Calculated properties

According to ωB97M-V//r2SCAN+rVV10, TiI4 on the hydroxylated (001) facet of anatase-phase TiO2 carrying 4.7 terminal OH groups per nm² (not dissociated, surface concentration 0.78E14 cm-2) (remark: not checked against measurements; the real surface's reconstruction is left out) has an adsorption energy, negative when adsorption is favourable of -1.02 eV.
According to DD-r2SCAN, Ir at the Si position in β-trisilicon tetranitride (ground-state configuration in each charge state) (remark: the spin is unsure; the supercell may bias an open shell's anisotropy; not checked against measurements) has a biaxial strain coefficient of the formation energy ((001) plane, tensile strain positive) in charge state -1, Fermi energy at the valence-band maximum of -173 meV/%, a rate of change of the formation energy with uniaxial-stress tensile strain along [100], q = -1, Fermi energy at the valence band edge, lowest value over orientations of -201 meV/% and a max ∂E_form/∂ε for [100] uniaxial stress, tension positive, maximum taken over orientations, charge state q = -1, ε_F = VBM of 37 meV/%.
At the PBEsol + non-self-consistent spin-orbit coupling on rescaled r2SCAN geometries level, a freestanding 0.62 nm (100) film of Ag (metallic silver) [Fm-3m] (number of atomic layers: 3, T: 300 K, transport axis: [011]) (remark: not checked against measurements) shows a width-normalized ballistic conductance at ΔE_F = -0.2 eV of 7.01 G₀/nm, a width-normalized ballistic conductance at ΔE_F = -0.1 eV of 7.23 G₀/nm, a width-normalized ballistic conductance at ΔE_F = +0.1 eV of 7.83 G₀/nm and a width-normalized ballistic conductance at ΔE_F = +0.2 eV of 7.98 G₀/nm.
According to G₀W₀@r2SCAN + r2SCAN relaxation energies, P on Ca's site in CaF2 [Fm-3m] (remark: the host's gap may be too narrow; not converged with the cell's size; not checked against measurements) has a trap level E_t − E_v (+1/0) of 7.27 eV, a trap level E_t − E_v (0/-1) of 7.67 eV and a trap level E_t − E_v (-1/-2) of 8.47 eV.
According to r2SCAN-D4/SMD//B3LYP-D4, Si–O bond cleavage in Si(OH)2F-OSi(OH)3 (a cluster model of SiO2) by aqueous NH2OH attacking through its O atom (1 M etchant, 3 more waters treated explicitly, associative channel) (remark: this method missed its lab check; in ωB97M-V/SMD it lies below a neighboring minimum, so is no barrier from that side) has a Gibbs free energy of TS2 (3 H transfers) relative to the separated reactants at 25 °C of 53.2 kJ mol⁻¹.
According to RPBE at r2SCAN's lattice, a H interstitial defect paired with In at the Ga position in wurtzite gallium mononitride [P6_3mc] (charge -1, Cs symmetry, local vibrational mode: the highest of 3, mainly a stretch of In-H) has a vibrational wavenumber in the harmonic approximation using a cell with 72 sites and a single k point of 1475 cm-1.
According to RPBE//rev-vdW-DF2, the reaction Ni(CH3CH(CH3)NCHCHNC(CH3)CH3)(iPr-dad)* → Ni(iPr-dad)* + CH3CH(CH3)NCHCHNC(CH3)CH3* on Ni/Si-terminated NiSi(111) (iPr-dad: 1,4-diisopropyl-1,4-diazabutadiene) (remark: this method puts whole depositions too far uphill; the surface itself rearranges) has a reaction energy relative to isolated adsorbed species, without coadsorbate interactions of -1.50 eV.
At the LDA level, the wurtzite polymorph of ZnO missing 4.17% of its lattice oxygen with the resulting vacancies uncompensated (fully relaxed Zn48O46 supercell) (remark: not checked against measurements) shows a basal-plane static dielectric constant at fixed strain of 9.59 and a static relative permittivity ε_r along c at constant strain of 10.26.
According to a mean-field microkinetic model on r2SCAN+rVV10//rev-vdW-DF2 (worse than guessing on published processes), thermal atomic layer deposition of Al3Ta from TaCl5 followed by Al(C2H5)3 on the Al-terminated Al3Ta(110) surface (doses: 10 Pa for 2 s then 100 Pa for 10 s, with 5 s purges) (remark: this model missed its lab check; saturation is unsure, as dense layers rebuild the surface; growth, off the film's composition, with solid Ta2H (which is unstable to its elements at 300 °C, and so stands for an impure film) favoured; the amount may depend on the film's assumed reach; the co-reactant alone keeps depositing its own metal) has a net growth per cycle (GPC) of Al at 200 °C of 0.66 atoms/nm² and a net growth per cycle (GPC) of Ta at 200 °C of 2.1 atoms/nm².
According to ωB97M(2) with measured sublimation enthalpies, the reaction 3 MoO2F2(g) + 4 CO(g) → Mo(s) + 2 MoOF3(g) + 4 CO2(g) (remark: the same calculation in ωB97M-V missed its lab check) has an enthalpy change of the reaction at 298 K of -1.28 eV.
According to r2SCAN-D4//ωB97X-D3(BJ), gas-phase ligand exchange between TaBr5 and Zn(C2H5)2 to form Ta(C2H5)Br4 and Zn(C2H5)Br (remark: not checked against measurements) has a heat of reaction ΔH at 298 K of -52.4 kJ mol⁻¹.
At the r2SCAN level, wurtzite Al0.75Sc0.25N with La on 16.7% of the cation sites ((0001) film at -2% biaxial strain, one quasi-random Al28Sc12La8N48 cell) (remark: not checked against measurements) shows an a of 3.302 Å and a c of 5.326 Å.
According to PBEsol, Bi at the coincidence interface of Cu(111) with Ru(0001) (one solute atom per 0.72 nm², matched at 13:12 surface cells, rotated by 16.1°, Ru strained by -2.7% and -2.7%) (remark: the same calculation in r2SCAN missed its lab check; an idealized interface, with no sites tried inside the Ru; the conductor would break within itself first) has a change in Griffith work of interfacial separation per solute atom (Rice-Wang, negative if embrittling), solute on the copper fracture surface of -2.21 eV.
According to RPBE ΔSCF on r2SCAN+rVV10 geometries, an S atom (in C2H5S; bonded to C, and to 2 Cu of the surface) of the adsorbed product of the step EtSH → SEt* + H* (EtSH dissociates at a bond to H) on bare Cu(111) surface (at a coverage of 1.14/nm²) (remark: not checked against measurements; the product may have lower forms) has a core-level S 2p3/2 binding-energy shift (relative to S bonded to H and C in gaseous EtSH, after adding the adsorbate-free surface's work function) of -2.82 eV.
At the HSE06 + transition-state theory with a kT/h prefactor level, a dangling bond on an As atom back-bonded to one As, one Ga and one In, near the interface between Al2O3 and In0.5Ga0.5As(001) terminated by As (1.3 Å into the In0.5Ga0.5As from interface 1, the upper As-terminated (001) face of In0.5Ga0.5As against Al2O3, total charge 0, reaction: As• + H2O → As-OH + H) (remark: one path at one site in one model; the released atom ends up bonded, not free; an end point may not be fully relaxed; may include a change elsewhere in the stack; more than one step, with one saddle converged; not checked against measurements) shows a log10 of the backward rate constant in s⁻¹, including ZPE correction, at 125 °C of 5.0 and a log10 of the backward rate constant in s⁻¹, including ZPE correction, at 400 °C of 8.5.
According to r2SCAN+rVV10, free-standing 2H-MoS2 monolayer with As at the S site (remark: such values missed their lab check) has a trap level E_t − E_v (0/-1) of 0.50 eV, a trap depth E_c − E_t (0/-1) of 1.27 eV and a (0/-1) charge transition level relative to the vacuum level of -5.66 eV.